Computed values

PBEsol run on Ti2Co2Pd (space group P4/mbm) finished: compression modulus = 194 GPa
PBEsol run on Sc2TeS (space group P63/mmc) finished: compression modulus = 90 GPa
PBEsol run on V₂WSi₂ (vanadium tungsten silicide) (space group P4/mbm, tetragonal) finished: compression modulus = 224 GPa
MACE-MPA-0 (machine-learned potential) run on Ta-Nb-Ni compound TaNbNi (space group Fddd, orthorhombic) finished: compression modulus = 208 GPa
PET-OMat-S (machine-learned potential) run on Co-Ag-Cu compound Co₂AgCu (space group R3̄m, rhombohedral) finished: compression modulus = 143 GPa
PET-OMat-S (machine-learned potential) run on Mn2Pd3Ag6 (space group C2/m) finished: compression modulus = 107 GPa
PET-OMat-S (machine-learned potential) run on RhCu5 (space group C2/m) finished: compression modulus = 156 GPa
r2SCAN run on BaBiSb (barium bismuth antimonide) (space group C2/c, monoclinic) finished: compression modulus = 41 GPa
PBEsol run on Cu-In-Sn compound CuInSn (space group P4₂/mmc, tetragonal) finished: compression modulus = 73 GPa
HSEsol run on Ti3TlC (space group Pm-3m) finished: compression modulus = 176 GPa
PBEsol run on Al₅NP₃As (space group Imm2, orthorhombic) finished: compression modulus = 95 GPa
PBEsol run on WMo₃P₆As₂ (space group Cm, monoclinic) finished: compression modulus = 186 GPa
PBEsol run on Y-Ru-Rh-Sn compound YRuRhSn (space group F4̄3m, cubic) finished: compression modulus = 162 GPa
PBEsol run on Sc-Rh-Pt compound Sc₃RhPt₃ (space group R3̄, rhombohedral) finished: compression modulus = 150 GPa
EAM (force field) run on Ag-Al compound AgAl₇ (space group R3̄m, rhombohedral) finished: compression modulus = 84 GPa
SevenNet-0 (machine-learned potential) run on Y3Pt2Ni (space group P4/mmm) finished: compression modulus = 100 GPa
PBEsol run on Mo-Co compound Mo₃Co₅ (space group Cmmm, orthorhombic) finished: compression modulus = 284 GPa
PET-OMat-S (machine-learned potential) run on Hg3Zn3SeS3Te2 (space group Cm) finished: compression modulus = 47 GPa
PET-MAD-S 1.6 (machine-learned potential) run on InSbSnS (space group R3m) finished: compression modulus = 33 GPa
SevenNet-l3i5 (machine-learned potential) run on Sc₂In₂GaN₅ (scandium indium gallium nitride) (space group Immm, orthorhombic) finished: compression modulus = 189 GPa
PBEsol run on Ru-Ni compound Ru₅Ni₂ (space group R3̄m, rhombohedral) finished: compression modulus = 298 GPa
r2SCAN run on Ca-Pd-Pt-Al compound Ca₂PdPt₅Al₄ (space group Cmmm, orthorhombic) finished: compression modulus = 141 GPa
PET-OMat-S (machine-learned potential) run on Cr₂Co₅NiS₈ (chromium cobalt nickel sulfide) (space group I4̄m2, tetragonal) finished: compression modulus = 55 GPa
PBEsol run on LaYNi₂Ge₄ (lanthanum yttrium nickel germanide) (space group Amm2, orthorhombic) finished: compression modulus = 108 GPa